crystal; method; remark; base-10 logarithm of the forward reaction rate constant in s⁻¹ at 200 °C; base-10 logarithm of the forward reaction rate constant in s⁻¹ at 300 °C; base-10 logarithm of the forward reaction rate constant in s⁻¹ at 400 °C; log10 k_r (s⁻¹) for the reverse reaction at 300 °C
c-[C(C)CCHCHCHCH]* → CCHCHCHCHCC* on Mo(110); harmonic transition-state theory on rev-vdW-DF2; this method missed its lab check on barriers; 3.9; 5.6; 6.7; -1.1